DFT results

- tetragonal GaRbH4 in I41/amd: r²SCAN scattering efficiency S of the strongest band at Raman shifts from 1800 to 2800 cm⁻¹ 427.6 10⁻⁹ per cm and steradian